First-principles data

diamond-cubic Ge [Fd-3m], Ga on Ge's site next to a vacancy of Ge, at the measured lattice, charge 0, spin 1/2, about Cs symmetry, nucleus: Ga with 3 Ge at 2.42 to 2.43 Å, part of the defect, 3.98 Å from the atom with the most spin by DD-PBE0 on HSE06 geometries (remark: sensitive to the k-mesh; the isotropic part lacks core polarization) => A_iso(⁶⁹Ga) 13.9 MHz, axial hyperfine coupling constant b of ⁶⁹Ga (with A∥ = a + 2b) 1.19 MHz
gaseous BF3(NHMe2), name: (dimethylamine)trifluoroboron by G0W0@ωB97X-D3(BJ)//ωB97X-D3(BJ) => vertical ionization energy from occupied level 7 (counted from the HOMO, degenerate levels as one) 15.4 eV, vertical ionization energy from occupied level 8 (counted from the HOMO, degenerate levels as one) 15.6 eV, vertical ionization energy from occupied level 9 (counted from the HOMO, degenerate levels as one) 16.7 eV, vertical ionization energy from occupied level 10 (counted from the HOMO, degenerate levels as one) 17.3 eV, vertical ionization energy from occupied level 11 (counted from the HOMO, degenerate levels as one) 17.5 eV, vertical ionization energy from occupied level 12 (counted from the HOMO, degenerate levels as one) 18.1 eV
amorphous SiO2 slab bearing 4.1 OH per square nanometer of surface, band of the O-H stretch of weakly hydrogen-bonded OH bonded to Hf and Si (one mode per cell) at the reacting site after the step O-H* + O-Hf(OH)3* → (O)2Hf(OH)2* + H2O (earlier: HfCl4 binds at O-H and loses Cl as HCl, then H2O replaces the grafted group's Cl with OH, releasing HCl (three times)), 1.5 nm² surface cell by r²SCAN+rVV10 (remark: such values missed their lab check in r2SCAN+rVV10; one small patch, and a learned potential made the glass; the product may have lower forms; rough for a hydrogen-bonded group) => anharmonicity-corrected wavenumber (Morse model) 3503 cm-1
amorphous indium gallium zinc oxide with an atomic ratio of In:Ga:Zn = 3:1:1, In atom (bonded to 5 O; to 6 O without the defect; 2.63 Å from the defect) at an O vacancy holding one H (charge -1; as H on metal; the missing O was bonded to 4 In; nearest metals In at 2.1 Å, In at 2.1 Å, In at 2.5 Å, In at 2.6 Å and In at 2.8 Å) by LAK on r²SCAN geometries (remark: such values missed their lab check, which had only other elements; a learned potential made the glass; it may ionize in a larger cell; metals trap two of the electrons, and in HSE06 such forms are almost never as stable as charge +1) => C_Q (e²qQ/h) of ¹¹⁵In 226 MHz
uncovered (0001) face of cobalt, band of the Mo-O stretch of O bonded to Co and Mo (one mode per cell) at the reacting site after the step MoO2Cl2 → MoO2Cl* + Cl*, 0.8 nm² surface cell by rev-vdW-DF2 (remark: not checked against measurements; the product may have lower forms) => IR intensity per cell with the field normal to the surface 1.7 km/mol
B out-diffusion at Si-terminated PtSi(011), b < a < c, 1.3×10¹⁴ B atoms/cm², outward from the best site 2.37 to 4.73 Å down to the best site in the top 2.37 Å by r²SCAN+rVV10 + harmonic transition-state theory on rescaled rev-vdW-DF2 geometries and vibrations (remark: not checked against measurements; a host atom moved far off its site) => base-10 logarithm of the rate constant in s⁻¹ at 200 °C 0.8, base-10 logarithm of the rate constant in s⁻¹ at 300 °C 2.9, base-10 logarithm of the rate constant in s⁻¹ at 400 °C 4.4
hexagonal La2O3 [P-3m1], Cu-on-La substitution (Cu_La), charge +1, spin 1/2, about C1 symmetry, nucleus: La with 7 O at 2.29 to 2.70 Å, 2.68 Å from the atom with the most spin by r²SCAN on HSE06 geometries (remark: a lower, rearranged state exists) => integrated spin magnetization in the atom's Voronoi volume 0.011 electrons
pristine CoSi2(111) slab with Si-Co-Si trilayer termination after O adsorption at 8.2 per nm², 1.10 nm² supercell by r²SCAN+rVV10 (remark: a rebuilt layer, which a real surface needn't reach; from a provisional projection) => ⟨ICOHP⟩ of intact Si–Co back bonds, before modification, surface Si sites taking up 1 added O -2.43 eV, ⟨ICOHP⟩ of intact Si–Co backbonds, after modification, surface Si with 1 added O -2.22 eV